{"formula": "tetragonal NaTaF6", "sg": "P42/mcm, no. 132", "xc": "DFT (r2SCAN)", "static relative permittivity": 11}
{"formula": "CsGaS2", "sg": "R-3m", "case": "on the lattice of CsScS2", "xc": "DFT (r2SCAN)", "static relative permittivity": 31}
{"formula": "trigonal Na2ThP2", "sg": "P-3m1, no. 164", "case": "under uniaxial strain of +1.5% in the [0001] direction", "xc": "DFT (PBEsol)", "static relative permittivity": 22}
{"formula": "triclinic Sr6Al4AsP7", "sg": "P1, no. 1", "xc": "DFT (PBEsol)", "remark": "doubtful", "static relative permittivity": 17}
{"formula": "monoclinic TeO2", "sg": "C2, no. 5", "case": "-3% equibiaxial strain in (100)", "experiment": "unstrained TeO2 (paratellurite, P41212): static permittivity 23.44 (single crystal, 300 K)", "xc": "DFT (r2SCAN)", "static relative permittivity": 17}
{"formula": "MgIn2SnN4", "sg": "I-42m", "case": "on the lattice of MgGa2SnN4", "xc": "DFT (PBEsol)", "remark": "doubtful", "static relative permittivity": 10}
{"formula": "triclinic Cs2Ga2Br5Cl", "sg": "P1, no. 1", "xc": "DFT (PBEsol)", "static relative permittivity": 6}
{"formula": "hexagonal CuCNSe", "sg": "P63mc, no. 186", "case": "constrained to the CuCNS lattice", "xc": "DFT (r2SCAN)", "static relative permittivity": 6}
{"formula": "orthorhombic MgO2", "sg": "Immm, no. 71", "xc": "DFT (r2SCAN)", "static relative permittivity": 10}
{"formula": "MgCdSnS3", "sg": "Cm", "xc": "DFT (PBEsol)", "remark": "doubtful", "static relative permittivity": 47}
{"formula": "orthorhombic CN", "sg": "Pnnm, no. 58", "xc": "DFT (PBEsol)", "static relative permittivity": 7}
{"formula": "monoclinic KSbO2", "sg": "C2/c, no. 15", "xc": "DFT (r2SCAN)", "static relative permittivity": 10}
{"formula": "delafossite AgAlO2", "sg": "R-3m", "case": "+1.6% biaxial strain in the (10-10) plane", "xc": "r2SCAN+D4", "static relative permittivity": 10}
{"formula": "rhombohedral SrMg2As2O8", "sg": "R-3, no. 148", "xc": "DFT (PBEsol)", "static relative permittivity": 26}
{"formula": "tetragonal Li2CdI4", "sg": "P-42m, no. 111", "xc": "r2SCAN+D3(BJ)-ATM", "static relative permittivity": 6}
{"formula": "hexagonal ordered CaSe0.5Te0.5", "sg": "P-6m2, no. 187", "xc": "DFT (PBEsol)", "static relative permittivity": 9}
{"formula": "K2NiF4-type Ca2SiO4", "xc": "r2SCAN+D4", "static relative permittivity": 14}
{"formula": "trigonal LiTlS", "sg": "P3m1, no. 156", "case": "[0001], [1-100] shear strain component = +2.25%", "xc": "DFT (r2SCAN)", "static relative permittivity": 13}
{"formula": "rhombohedral In3Al4P3As4", "sg": "R3m, no. 160", "xc": "DFT (PBEsol)", "remark": "doubtful", "static relative permittivity": 13}
{"formula": "monoclinic Cs3KAg2As2", "sg": "Pm, no. 6", "xc": "DFT (r2SCAN)", "remark": "doubtful", "static relative permittivity": 12}
{"formula": "Ca2Si3GeO10", "sg": "P-1", "xc": "DFT (PBEsol)", "static relative permittivity": 11}
{"formula": "trigonal SrCd2F6", "sg": "P-31m, no. 162", "xc": "DFT (r2SCAN)", "static relative permittivity": 8}
{"formula": "VBiO5", "sg": "C2/c", "case": "+0.75% biaxial strain in the (001) plane", "xc": "DFT (PBEsol)", "remark": "doubtful", "static relative permittivity": 14}
{"formula": "monoclinic MgCd5S6", "sg": "Cm, no. 8", "case": "-2.4% equibiaxial strain in (010)", "xc": "DFT (PBEsol)", "remark": "doubtful", "static relative permittivity": 9}